BEEF-vdW gives the neutral Cl vacancy in Cl₄Cs₂I₂Mo in I4/mmm (supercell size: 36 atoms) a total magnetic moment per cell of 8.998 μB and a highest spin magnetic moment among all atomic sites of 2.064 μB. r2SCAN predicts that the neutral Na vacancy in sodium bifluoride in Pnnm (supercell size: 32 atoms) has a total magnetic moment per cell of 1 μB and a highest spin magnetic moment among all atomic sites of 0.226 μB. r2SCAN predicts that a neutral native Al interstitial in magnesium aluminum selenide Mg₃Al₂Se₆ in R3 (supercell size: 33 atoms) (remark: doubtful: the moment doesn't fit the electron count, so bands are partly filled on this k-mesh) has a total magnetic moment per cell of 0.556 μB and a highest spin magnetic moment among all atomic sites of 0.093 μB. r2SCAN gives Li on the Pt site in cesium platinum hydride Cs₃PtH₅ in P4/mbm (substitution level 1/4) a total magnetic moment per cell of 1 μB and a highest spin magnetic moment among all atomic sites of 0.110 μB. TASK gives Ni substituting for Li in Li3NbO4 in I-43m (1 in 12) a total magnetic moment per cell of 1.002 μB and a highest spin magnetic moment among all atomic sites of 1.046 μB. BEEF-vdW gives As on the O site (next to 6 Sr) in ordered Ba₀.₂₅Sr₀.₇₅O in Pm3̄m (substitution level 1/16) a total magnetic moment per cell of 0.999 μB. LDA gives Re on the Mn site in Heusler Cu₂InMn (substitution level 1/8) (remark: doubtful) a total magnetic moment per cell of 27.11 μB. BLYP predicts that a neutral Rh-on-Ga antisite in LiRh4GaO8 in F-43m (56-atom cell) has a total magnetic moment per cell of 2 μB and a highest spin magnetic moment among all atomic sites of 1.555 μB. r2SCAN gives Pr substituting for Ce in ceria (CeO2) in Fm-3m (1 in 16) a total magnetic moment per cell of 1 μB and a highest spin magnetic moment among all atomic sites of 1.187 μB. GAM predicts that Cu on the Ca site in calcium pyroniobate in Fd3̄m (substitution level 1/8) has a total magnetic moment per cell of 0.999 μB and a highest spin magnetic moment among all atomic sites of 0.539 μB. r2SCAN+rVV10 predicts that Sn on the Nb site in cesium hexachloroniobate(V) in R3̄m (substitution level 1/4) has a total magnetic moment per cell of 0.992 μB and a highest spin magnetic moment among all atomic sites of 0.103 μB. HISS predicts that Er on the Al site (site 2 of 5) in Al₅Ga₃N₇P in P3m1 (substitution level 1/15) (remark: doubtful) has a total magnetic moment per cell of 3.222 μB and a highest spin magnetic moment among all atomic sites of 2.960 μB. mBEEF predicts that a neutral Sc-on-Mo antisite in CaSc2MoO6 in R3 (40-atom cell) has a total magnetic moment per cell of 5 μB and a highest spin magnetic moment among all atomic sites of 1.401 μB. PBEsol gives Sc on the Ti site in ilmenite-type nickel titanate (substitution level 1/8) (remark: not the ground state) a total magnetic moment per cell of 15 μB and a highest spin magnetic moment among all atomic sites of 1.485 μB. HSE12 predicts that Co on the Sn site in rock-salt tin selenide in Fm3̄m (x_Co = 6.25%) (remark: doubtful) has a total magnetic moment per cell of 3 μB. HSE06 predicts that a neutral H interstitial in intermetallic VPt₄Ni₃ in I4/mmm (supercell size: 32 atoms) (remark: doubtful) has a total magnetic moment per cell of 19.96 μB. HSE06 predicts that the neutral N vacancy in AcN₄PZn₂ in I4̄2m (supercell size: 32 atoms) (remark: doubtful) has a total magnetic moment per cell of 0.499 μB and a highest spin magnetic moment among all atomic sites of 0.046 μB. HSE12 gives P on the O site (site 1 of 3) in magnesium orthovanadate in Cmce (substitution level 1/16) a total magnetic moment per cell of 1 μB. BLYP gives Ag on the Si site (site 1 of 2) in α-silicon nitride (substitution level 1/24) a total magnetic moment per cell of 1 μB and a highest spin magnetic moment among all atomic sites of 0.282 μB. TM gives Fe substituting for Ga in In3GaAs3Sb in P1 (1 in 4) (remark: doubtful: the moment doesn't fit the electron count, so bands are partly filled on this k-mesh) a total magnetic moment per cell of 4.778 μB and a highest spin magnetic moment among all atomic sites of 3.359 μB. HSE06 gives Cu on the Cd site (site 2 of 6) in ordered CdS₀.₈₇₅Se₀.₁₂₅ in Pmm2 (substitution level 1/16) a total magnetic moment per cell of 1 μB and a highest spin magnetic moment among all atomic sites of 0.346 μB. LDA gives Cu on the Cd site (site 6 of 7) in Cd₇S₂Te₅ in R3m (substitution level 1/21) (remark: doubtful) a total magnetic moment per cell of 0.146 μB and a highest spin magnetic moment among all atomic sites of 0.034 μB. PBEsol gives a neutral native As interstitial in indium aluminum arsenide InAl₅As₆ in C2 (supercell size: 48 atoms) (remark: doubtful: the moment doesn't fit the electron count, so bands are partly filled on this k-mesh) a total magnetic moment per cell of 0.741 μB and a highest spin magnetic moment among all atomic sites of 0.115 μB. PBEsol predicts that Pt on the Sc site in wolframite-type scandium tantalate in P2/c (x_Pt = 12.5%) has a total magnetic moment per cell of 1 μB and a highest spin magnetic moment among all atomic sites of 0.493 μB.